compound; case; method; remark; average length of the stretching bonds [Å]
amorphous SiO2 with 4.1 OH per nm²; "band of the symmetric Si-O stretch of OH bonded to Si (mixed with the Si-O stretch of OH bonded to Si; bend of OH bonded to Si; one mode per cell) at the reacting site before the step O-H* + SiMe3Cl → O-SiMe3* + HCl, 1.5 nm² cell"; rev-vdW-DF2; one small patch, and a learned potential made the glass; 1.624